First-principles data

According to r2SCAN, the (101) facet of TiWFe4Al2 in I4_1/amd (non-spin-polarized) (remark: may be polar) has an E_surf of 3.5 J m-2.
At the r2SCAN+U+rVV10 level, the (110) facet of FeReO5 in Cc (remark: perhaps lowered by a distortion) shows an E_surf of 0.5 J m-2.
According to r2SCAN, the (10-14) facet of ordered In1.5Ga0.5O3 in R3 (remark: may be polar) has an E_surf of 1.5 J m-2.
According to r2SCAN, the (213) surface of Hf2NiRuSb2 in I-42d (no spin) (remark: may be polar) has an E_surf of 2.0 J m-2.
According to r2SCAN+rVV10, the (11-2) facet of Zn2InNbN4 in Pm has an E_surf of 1.4 J m-2.
According to r2SCAN+rVV10, the (132) facet of HgZn2Te3 in Imm2 has an E_surf of 0.4 J m-2.
According to r2SCAN, the (113) facet of LaIrC2 in P4_1 has an E_surf of 1.4 J m-2.
At the r2SCAN level, the (011) facet of La5Y3O12 in I2_12_12_1 shows an E_surf of 1.0 J m-2.
At the r2SCAN level, the (015) surface of WPt2 in Immm shows an E_surf of 2.6 J m-2.
At the r2SCAN level, the (001) surface of Zr2RuPd2Bi2 in I4/mmm shows an E_surf of 0.1 J m-2.
At the r2SCAN level, the (001) facet of Ti2TaMoC4 in I-4m2 shows an E_surf of 1.6 J m-2.
According to r2SCAN, the (10-10) surface of MgBe2N2 in P63/mmc has an E_surf of 1.4 J m-2.
At the r2SCAN level, the (310) facet of BeThO3 in Pm-3m shows an E_surf of 0.8 J m-2.
According to r2SCAN, the (210) facet of CsPb26Se26Br in Fm-3m (remark: perhaps lowered by a distortion) has an E_surf of 0.3 J m-2.
At the r2SCAN level, the (101) surface of Cu5MnSe4 in Imma (remark: perhaps lowered by a distortion) shows an E_surf of 0.4 J m-2.
At the r2SCAN level, the (110) surface of Co2FeAl in P4/mmm shows an E_surf of 2.4 J m-2.
According to r2SCAN, the (20-1) facet of Zr8C5O4 in C2/m has an E_surf of 1.2 J m-2.
At the r2SCAN level, the (110) facet of Lu2Ge2O7 in C2/m shows an E_surf of 1.1 J m-2.
According to r2SCAN, the (10-14) facet of Ca3Ni3Au2 in R-3m (non-spin-polarized) has an E_surf of 1.0 J m-2.
According to r2SCAN, the (111) facet of Co3NiPt4 in P4mm has an E_surf of 2.0 J m-2.
According to r2SCAN, the (110) facet of Sr4Ti3GeO12 in Im-3m has an E_surf of 1.4 J m-2.
According to r2SCAN+rVV10, the (010) surface of Ga3Te2Se in Cm has an E_surf of 0.7 J m-2.
At the r2SCAN+rVV10 level, the (001) facet of CuAu2TaTe4 in P-42m shows an E_surf of 0.5 J m-2.
According to r2SCAN, the (01-12) facet of AgSnSbTe3 in P3m1 (another cut of the same face) has an E_surf of 0.3 J m-2.
At the r2SCAN level, the (22-1) facet of MgNiGe2O6 in C2/c shows an E_surf of 1.2 J m-2.
According to r2SCAN, the (101) facet of MnFe5Al2 in P-4m2 has an E_surf of 2.0 J m-2.
At the r2SCAN level, the (0001) surface of Cu2NiGe in P-3m1 shows an E_surf of 1.1 J m-2.
According to r2SCAN, the (101) facet of NaMgSCl in Pnma has an E_surf of 0.3 J m-2.
At the r2SCAN level, the (10-17) facet of Hf2Zr5B4N4 in R-3m shows an E_surf of 2.3 J m-2.
At the r2SCAN level, the (001) facet of double perovskite Ca2GaNbO6 shows an E_surf of 1.3 J m-2.
According to r2SCAN, the (33-1) facet of NaSrSiTe3 in C2/m has an E_surf of 0.3 J m-2.
According to r2SCAN+U+rVV10, the (120) facet of KVO3 in Pbcm has an E_surf of 0.4 J m-2.